With optB88-vdW//r²SCAN+rVV10, we obtain for the reaction [C2H5O]* + MoOCl4 → Cl* + [C2H5O]MoOCl3 at a full inhibitor layer of ethanol (bound by EtOH + OH* → C2H5O* + H2O; 3.4 per nm²) on amorphous SiO2 with 4.1 OH/nm² (1.45 nm² cell) (remark: not checked against measurements; an unconfirmed saddle; one patch of a glass that a learned potential made; the slab has a lower form) a ΔE_TS (vs. separated reactants) of 0.30 eV and an activation barrier relative to the adsorbed state of 1.15 eV.
Calculations on interstitial Ta in diamond cubic Si (Fd-3m) (charge +1, spin 1, about C3v symmetry, nucleus: Si with 4 Si at 2.35 to 2.44 Å and 1 Ta at 2.75 Å, 2.75 Å from the atom with the most spin, mean of 3 alike) with PBEsol on HSE06 geometries (remark: the ground state is unsure; sensitive to the k-mesh; the isotropic part lacks core polarization) yield a ²⁹Si isotropic hyperfine coupling constant of -3.20 MHz and a ²⁹Si anisotropic HFCC A_aniso (A∥ = A_iso + 2A_aniso) of -5.25 MHz.
With B2GP-PLYP-D3(BJ)//ωB97X-D3(BJ), we obtain for the gas-phase dissociative electron attachment e⁻ + FeCpCl(CO) → FeCpCl⁻ + CO (remark: not checked against measurements; a ground state's spin is unsure) a reaction threshold energy from thermochemistry at 0 K of -0.97 eV.
With DFT (r2SCAN), we obtain for the Σ11 (332) symmetrical tilt grain boundary with a [1-10] tilt axis in body-centered cubic iron (remark: not checked against measurements; r2SCAN probably overstates its magnetism) a W_sep referenced to bulk-cut surfaces after relaxation of 4.07 J m-2.
Calculations on the reaction CH3CH(CH3)NCHCH3* → CH3CH(CH3)NCCH3* + H* on Al-terminated θ-CuAl2(001) with rev-vdW-DF2 yield a d(C–H) at the transition state for the bond being cleaved of 1.74 angstrom, a magnitude of the imaginary vibrational wavenumber at the saddle point, slab kept rigid of 510 cm^-1, a net charge on the adsorbate at the saddle point (Bader partitioning) of -1.61 e and a ZPVE correction to the forward barrier height of -0.15 eV.
Calculations on an In atom (bonded to 5 O; 3.61 Å from the defect) at an O vacancy holding one H (charge +1; as H on metal; the missing O was bonded to 2 In, 1 Ga and 1 Zn; nearest metals Ga at 1.9 Å, In at 2.4 Å, In at 2.5 Å, Zn at 2.6 Å and In at 3.4 Å) in amorphous In-Ga-Zn oxide (In:Ga:Zn = 3:1:1) with DFT (r2SCAN) (remark: such values missed their lab check, which had only other elements; a learned potential made the glass) yield an indium-115 quadrupolar coupling C_Q of 155 MHz and a η (EFG) of 0.77.
Calculations on the reaction Al(CH3)2(Cp)* → Al(CH3)2* + (Cp)* on Al/Ir-terminated IrAl(110) with harmonic transition-state theory on rev-vdW-DF2 (remark: this method missed its lab check on barriers) yield a log10 k_fwd (s⁻¹) at 200 °C of 7.5, a log10 k_fwd (s⁻¹) at 300 °C of 8.6, a log10 k_fwd (s⁻¹) at 400 °C of 9.4, a log10 of the site-normalized backward rate constant in s⁻¹ at unit coverages, 300 °C of 9.2 and a log10 of the reactive sticking coefficient at 300 °C of 0.0.
Calculations on the reaction Ru(dmpd)2* → Ru(dmpd)* + dmpd* on Ru(10-15) (dmpd: 2,4-dimethylpentadienyl) with rev-vdW-DF2 (remark: this method puts whole depositions too far uphill) yield a ΔE of reaction with adsorbates at infinite separation of -2.33 eV.
Calculations on the etch step *OH + *OH → *O + H2O(g) (H2O forming from OH and a neighbouring OH; once the site has reacted with 2 HBr) on bare monoclinic ZrO2(-111) (1.33 nm² cell) with rev-vdW-DF2//r²SCAN+rVV10 (remark: not checked against measurements; a better way to the gas may need less) yield a desorption energy of the gaseous reaction product of 1.63 eV.
Calculations on NH adsorbed on the Al/Rh-terminated RhAl(110) surface with r²SCAN+rVV10//rev-vdW-DF2 (remark: the same calculation in rev-vdW-DF2 missed its lab check) yield a formation energy with NH3(g) and H2(g) as reference states of -0.29 eV.
With transition-state theory on r²SCAN+rVV10, we obtain for the reaction [C2H3O2]* + MoO2Cl2 → Cl* + [C2H3O2]MoO2Cl* at a full inhibitor layer of acetic acid (bound by AcOH + OH* → C2H3O2* + H2O; 4.1 per nm²), less one molecule per cell, on amorphous TiO2 with 4.1 OH/nm² (1.46 nm² cell, gas at 10 Pa) (remark: not checked against measurements; from a constrained structure, not a true saddle; one patch of a glass that a learned potential made; the product can fall back, so it assumes a further step that takes 1 s; with estimated vibrations) a log10(net TOF / s⁻¹) at 250 °C, without competing reactions of -8.6, a log10(net TOF / s⁻¹) at 400 °C, without competing reactions of -9.8 and a log10(net TOF / s⁻¹) at 550 °C, without competing reactions of -10.5.
With PBEsol ΔSCF on r²SCAN geometries, we obtain for a tin–hydrogen defect pair (Sn_Ge–H_i) in zinc-blende SiGe (an ordered alloy, charge -1, atom: Sn with 4 Si at 2.56 to 2.72 Å, part of the defect) (remark: such values missed their lab check, which had only other elements; the reference defect: metastable, as the same atoms form a lower defect; one k-point can split like atoms by about 0.3 eV) a Sn 3d core-level binding energy shift relative to substitutional Sn on the Ge site in charge state 0 of -0.64 eV.
With r²SCAN-D4//ωB97X-D3(BJ), we obtain for the gas-phase dissociative electron attachment e⁻ + GeMe(OH)2 → Ge(OH)2 + CH3⁻ (remark: not checked against measurements) a reaction threshold energy from thermochemistry at 0 K of 1.11 eV.
With ωB97M-V//ωB97X-D3(BJ), we obtain for the gas-phase ion-pair formation e⁻ + SiCpH2 → SiH2⁺ + Cp⁻ + e⁻ (remark: not checked against measurements) a reaction threshold energy from thermochemistry at 0 K of 9.16 eV.
With r²SCAN-D4//ωB97X-D3(BJ), we obtain for dissociative electron ionisation of isolated Sb(CF3)2 (products: Sb(CF3), CF3⁺, 2 e⁻) (remark: not checked against measurements) a reaction threshold energy from thermochemistry at 0 K of 11.17 eV.
With B2GP-PLYP-D3(BJ)//ωB97X-D3(BJ), we obtain for the gas-phase dissociative ionization e⁻ + GeClI → GeCl⁺ + I + 2 e⁻ (remark: not checked against measurements) a reaction threshold energy from thermochemistry at 0 K of 10.13 eV.